Computed values

* zinc silicon nitride (ZnSiN$_2$) (R3m), pressure: 6 GPa: r2SCAN meta-GGA lattice parameter a 3.025 angstrom, c lattice constant 15.41 angstrom, ρ 4.957 g/cm3, mean nearest-neighbor separation 1.762 angstrom, shortest N–X distance (X in the first shell) 1.635 angstrom, maximum first-shell N–neighbour separation r$_{max}$ 2.068 angstrom
* AlBAsSb (Pmm2), +4.5% strain along the [001] axis, no transverse cell relaxation: r2SCAN meta-GGA mean nearest-neighbor separation 2.330 angstrom, shortest B–X distance (X in the first shell) 2.251 angstrom, maximum first-shell B–neighbour separation r$_{max}$ 2.343 angstrom
* BeZnTe$_2$ (Pmn2$_1$): HSE06 hybrid DFT calculated E$_g$ 2.67 eV
* bromine chloride (BrCl) (Cm): HSE06+D3(BJ) cell volume per atom 32.8 Å3/atom
* ordered InAlTe$_{2.5}$S$_{0.5}$ (Cm): r2SCAN+D3(BJ) ρ 5.026 g/cm3, mean nearest-neighbor separation 2.606 angstrom, lattice parameter a 14.12 angstrom, b-axis length 4.066 angstrom, c lattice constant 11.10 angstrom, conventional unit-cell parameter β 98.48 degrees
* AgGaSe$_2$O$_8$ (C2/m): DFT (PBEsol) (remark: without LO-TO splitting) highest Γ-point phonon frequency 905 1/cm
* OsRuP$_4$ (P2/m), lattice fixed to that of OsRuAs$_4$: r2SCANh calculated E$_g$ 1.17 eV
* TiAg (Pmma), +2.4% biaxial strain in (010), no Poisson relaxation: HSE06 hybrid DFT net spin moment 0.78 μ_B/atom
* LaPdGaSi (R3m): PET-OMAD-S (machine-learned potential) c$_{44}$ 51.71 GPa, Hill-averaged Poisson ratio 0.336, polycrystalline P-wave velocity 4.421 km/s, transverse sound velocity v$_t$ of the polycrystalline aggregate 2.196 km/s, θ$_D$^el 270.8 K
* Bi$_3$AsTe$_6$ (R3m): rVV10 (remark: without LO-TO splitting) highest Γ-point phonon frequency 159 1/cm
* RbIrS$_2$ (R3m): PET-OMat-S (machine-learned potential) lowest zone-centre optic mode frequency (negative when imaginary) 72.91 1/cm
* PtTiCuAl$_3$ (Pmm2): DFT (PBEsol) cell volume per atom 16.7 Å3/atom
* ordered SnS$_{0.4}$Se$_{0.4}$Te$_{0.2}$ (R3m): HISS calculated E$_g$ 0.47 eV
* CaBiTe$_3$ (C2/m): r2SCAN+SOC cell volume per atom 41.4 Å3/atom
* SrAl$_2$GaSi (I4mm): HSE06 hybrid DFT formation energy from the elements -0.31 eV/atom
* V2AlC MAX phase (P63/mmc), -3% uniaxial strain along [11-20]: PET-MAD-S 1.6 (machine-learned potential) cell volume per atom 11.6 Å3/atom